First-principles data

Sc3InN4 in C2/m / r2SCAN meta-GGA / density: 5.388 g/cc / avg. NN distance r_NN: 2.241 angstrom / lattice parameter a: 10.64 angstrom / cell parameter along the b axis: 3.226 angstrom / lattice constant c: 5.570 angstrom / β (conventional cell): 99.77 °
CdI2-type tin diselenide, under 3 GPa / r2SCAN+D3(BJ) / lattice parameter a: 3.783 angstrom / lattice constant c: 5.872 angstrom / density: 6.314 g/cc / avg. NN distance r_NN: 2.691 angstrom / average nearest-neighbor distance at the 6-coordinate Sn site: 2.691 angstrom; vs lab value: SnSe2 (CdI2 type (C6), P-3m1) at ambient pressure: a = 3.811 Å; SnSe2 (trigonal, P-3m1) at ambient pressure: density = 6.01 g/cm³
trigonal Cd2AsCl in P3m1, no. 156 / SevenNet-0 (machine-learned potential) / single-crystal elastic constant C44: 4.78 GPa
trigonal Si2CGe in P3m1, no. 156, +1% biaxial strain parallel to (10-10) / PET-OMAD-S (machine-learned potential) / volume per atom: 15.2 Å3/atom
cubic TiAg3 in Pm-3m, no. 221 / DFT (PBE) / volume per atom: 18.1 Å3/atom
tetragonal Ti4IrPd3 in P4/mmm, no. 123 / SCAN (remark: doubtful: it includes the strain energy of another functional's geometry) / enthalpy of formation: -0.71 eV per atom
tetragonal ordered AlAs0.25Sb0.75 in I-42m, no. 121, +1.2% biaxial strain parallel to (001) / PBE0@PBE / calculated minimum vertical band gap: 2.103 eV
Ga4N3P in P-43m / PET-OMAD-S (machine-learned potential) / G_Hill: 78.09 GPa / VRH Young's modulus: 197.8 GPa / single-crystal elastic constant C11: 211.8 GPa / single-crystal elastic constant C12: 105.9 GPa / single-crystal elastic constant C44: 101.3 GPa / VRH Poisson's ratio: 0.267
B20 manganese monosilicide in P213, no. 198, under uniaxial strain of -0.8% in the [111] direction / DFT (PBEsol) / net magnetic moment μ: 0.46 μB/atom; vs lab value: unstrained MnSi (B20, P213): saturation moment per atom = 0.2 μB (spontaneous moment per Mn; helimagnetic in zero field)
trigonal ordered In0.5Al0.5N in P3m1, no. 156, +1% biaxial strain parallel to (0001) / DFT (PBE) / lattice parameter a: 3.370 angstrom / lattice constant c: 5.469 angstrom / density: 5.243 g/cc / avg. NN distance r_NN: 1.974 angstrom / distance from nitrogen to the closest atom in its first coordination shell: 1.878 angstrom / largest N–ligand distance in the first coordination shell: 2.206 angstrom
rhombohedral potassium hexafluorobromate (KBrF6) in R-3, no. 148 / PBE0@PBE / calculated bandgap energy: 5.95 eV
monoclinic Zr6CN5 in P2/m, no. 10, under uniaxial strain of +2.4% in the [100] direction / DFT (PBEsol) / density of states within about 0.4 eV of the Fermi energy: 0.301 states/eV per atom / strain energy per atom: 7.844 meV/atom / axial stress under uniaxial loading (tensile positive): 8.998 GPa